Computed values

formula; symmetry; case; functional; remark; result; experiment
Sn3SSe5; R3; biaxially strained by +1.5% in the (0001) plane; PET-OMAD-S+D3(BJ) (machine-learned potential); -; average volume per atom 23.1 Å^3/atom; -
Al2Ga; Cmcm; -; DFT-PBE; -; average volume per atom 17.1 Å^3/atom; -
Ti2ZrHfN4; Cm; -; DFT-PBEsol; -; "shortest center-to-vertex distance in the N coordination polyhedron 2.112 angstrom; d_max from N to its first coordination shell 2.273 angstrom"; -
InI; -; sheet, -0.8% biaxial strain in its plane; DFT-PBEsol; -; "mh* (harmonic average over directions) 0.236 mₑ; strain energy Es 0.999 meV atom⁻¹; average in-plane stress (tensile positive) -0.232 N/m"; -
InGa3N2As2; Pm; -; WC; -; mean density of states in a window of roughly ±0.2 eV centred on EF 0.122 states/eV per atom; -
Rh2O3(II)-type indium(III) oxide; -; -; SevenNet-l3i5 (machine-learned potential); -; energy relative to the R-3c phase 20.54 meV atom⁻¹; -
AlB4N5; R3m; -; r2SCAN+rVV10; -; mh* (harmonic average over directions) 0.929 mₑ; -
chalcopyrite-type zinc tin phosphide; -; -; WC; -; conduction-band effective mass 0.07 mₑ; -
NbTiO4; I-4m2; biaxially strained by -1.2% in the (001) plane; DFT-PBEsol; -; "mean density of states in a window of roughly ±0.2 eV centred on EF 0.599 states/eV per atom; spin polarisation in the vicinity of the Fermi level 64.25 %; max. atomic spin moment ms 0.419 Bohr magnetons; strain energy Es 2.915 meV atom⁻¹; average in-plane stress (tensile positive) -2.992 GPa"; -
alpha-GeTe; R3m; -; DFT-PBEsol; -; lowest ω_opt(Γ) (< 0 if imaginary) 78.21 cm⁻¹; -
MgCd2SeTe2; P3m1; -; GW (G0W0@PBE); -; calculated Eg 1.08 eV; -
PbTi2SnS6; P4/mmm; -; DFT-PBEsol; -; average volume per atom 20.7 Å^3/atom; -
lonsdaleite (carbon); -; -; GFN1-xTB (tight binding); -; calculated min. direct gap 5.725 eV; C (diamond, Fd-3m): smallest direct gap = 7.3 eV (298 K)
In3NPAs; P3m1; -1.5% [0001] uniaxial strain; DFT-PBEsol; -; calculated Eg 0.00 eV; -
Pt4RuMoSi6; Pm; applied [010]–[001] shear of +1.12%; AM05; -; calculated Eg 0.00 eV; -
Nb3CP2; P-3m1; -; MACE-MPA-0 (machine-learned potential); -; bulk modulus K 180 GPa; -
PtMg2Li; Fm-3m; +2% biaxial (111) strain at constant perpendicular cell length; DFT (LDA); -; "mean density of states in a window of roughly ±0.2 eV centred on EF 0.359 states/eV per atom; Fermi velocity averaged over the Fermi surface 8.263 10⁵ m/s; strain energy Es 7.156 meV atom⁻¹; average in-plane stress (tensile positive) 3.757 GPa"; -
Y2TiAlO6; P4/mmm; -; DFT-r2SCAN; doubtful: it includes the strain energy of another functional's geometry; ΔHf -3.36 eV per atom; -
Sn2NbS5Se; P3m1; -; PBE+D3(BJ); -; mean density of states in a window of roughly ±0.2 eV centred on EF 0.288 states/eV per atom; -
Ba2LaNbO6; C2/m; -; DFT-PBE; -; "Voigt–Reuss–Hill shear modulus 42.87 GPa; Young's modulus (Voigt–Reuss–Hill average) 114.8 GPa; Voigt-Reuss-Hill Poisson ratio ν_VRH 0.339; longitudinal sound velocity vl (polycrystalline) 5.402 km/s; polycrystalline shear wave velocity 2.665 km/s"; -
AlSc3N4; Pmmm; biaxially strained by +1.5% in the (100) plane; DFT (LDA); doubtful: the gap is so narrow that the bands may be crossed or inverted; calculated Eg 0.12 eV; -
Lu2FeCoC2; Pmmm; +2.4% biaxial strain in the (100) plane, other dimensions held; DFT-PBEsol; -; calculated Eg 0.00 eV; -
spinel zinc gallate; -; -; DFT (LDA); -; ΔHf -2.16 eV per atom; -
beta-Si3N4; P63/m; started as P63; PBE+D3(BJ); -; energy relative to the P63/m phase 0.00 meV atom⁻¹; -
LiSi2; I4/mcm; -; DFT-PBEsol; -; average volume per atom 13.6 Å^3/atom; -
bismoclite (bismuth chloride oxide); P4/nmm; -; DFT-PBE; -; ΔHf -1.27 eV per atom; formation enthalpy = -87.7 kcal/mol (298 K)
ReZrS2Te2; P-6m2; at a pressure of 1 GPa; LDA (VWN); -; mean density of states in a window of roughly ±0.2 eV centred on EF 0.943 states/eV per atom; -
zinc-blende BP; F-43m; -1.2% biaxial strain in the (110) plane; DFT-PBEsol; -; calculated Eg 0.93 eV; unstrained BP (zinc blende, F-43m): band gap = 2.0 eV
WAl; R-3m; -; DFT-PBE; -; "density 11.10 g/cm³; average nearest-neighbor distance 2.794 angstrom; lattice parameter along the a axis 2.835 angstrom; c-axis length 13.59 angstrom; average nearest-neighbor distance at the 12-coordinate W site 2.815 angstrom"; -
iron palladium; P63/mmc; biaxially strained by -2% in the (0001) plane; DFT-PBEsol; doubtful; strain energy Es 13.18 meV atom⁻¹; -
Ba3BPO7; P63mc; -; DFT-r2SCAN; -; conduction-band effective mass 0.67 mₑ; -
cadmium telluride; P63/mmc; -; DFT-r2SCAN; -; mean density of states in a window of roughly ±0.2 eV centred on EF 0.145 states/eV per atom; -